First-principles data

1. TaCrN₂ (P4/mmm, #123), ferromagnetic (100) planes stacked antiferromagnetically: WC (remark: doubtful: it includes the strain energy of another functional's geometry) energy referenced to the state obtained from a ferromagnetic (FM) initial guess 99.08 meV per Cr atom
2. Cr₄CaS₈ (R-3m, #166), NM calculation: DFT (LDA) energy referenced to the state obtained from a ferromagnetic (FM) initial guess 329.7 meV per Cr atom
3. colquiriite-type CrCaLiF₆, NM calculation: DFT-PBE (remark: doubtful: it includes the strain energy of another functional's geometry) energy referenced to the state obtained from a ferromagnetic (FM) initial guess 2313 meV per Cr atom
4. spinel Cr₂ZnO₄, ferromagnetic (001) planes stacked antiferromagnetically: PBEsol+U (remark: doubtful: it includes the strain energy of another functional's geometry) energy referenced to the state obtained from a ferromagnetic (FM) initial guess -12.72 meV per Cr atom
5. Cr₄TaC₅ (R-3m, #166), ferromagnetic (11-20) planes stacked antiferromagnetically: DFT-PBE (remark: doubtful: it includes the strain energy of another functional's geometry) energy referenced to the state obtained from a ferromagnetic (FM) initial guess 72.80 meV per Cr atom
6. CrYGe₃ (P6₃/mmc, #194), NM calculation: WC (remark: doubtful: it includes the strain energy of another functional's geometry) energy referenced to the state obtained from a ferromagnetic (FM) initial guess 143.5 meV per Cr atom
7. LaCrO3 (Pnma), spins alternating (010) planes: PBEsol+U (remark: doubtful: it includes the strain energy of another functional's geometry) energy referenced to the state obtained from a ferromagnetic (FM) initial guess -14.57 meV per Cr atom
8. NiAs-type CrSb (P63/mmc), no spin: PW91 (remark: doubtful: it includes the strain energy of another functional's geometry) energy referenced to the state obtained from a ferromagnetic (FM) initial guess 602.6 meV per Cr atom